compound, space group, theory, result
YbFe2O4, C2/m, r²SCAN+U, imaginary dielectric function ε2 (interband only) at 0.5 eV 0.23; imaginary dielectric function ε2 (interband only) at 0.75 eV 0.01; imaginary dielectric function ε2 (interband only) at 1 eV 0.51; imaginary dielectric function ε2 (interband only) at 1.25 eV 0.11; imaginary dielectric function ε2 (interband only) at 1.5 eV 0.45; imaginary dielectric function ε2 (interband only) at 2 eV 1.1
Ag5 Pt1 Sc6, "Immm, No. 71", DFT-r2SCAN, imaginary dielectric function ε2 (interband only) at 3 eV 7.7; imaginary dielectric function ε2 (interband only) at 5 eV 6.7